| crystal | symmetry | theory | calculated Eg [eV] |
|---|---|---|---|
| ordered CaSe₀.₅S₀.₅ | R3̄m | hybrid DFT (HSE06) | 3.09 |